According to r2SCAN+rVV10, Ag4Fe2Cr2O11 (space group P321) has a ρ_calc of 4.10 g/cc, an E_compound − E_competing phases of 130 meV per atom and an energy of cohesion of 4.43 eV/atom.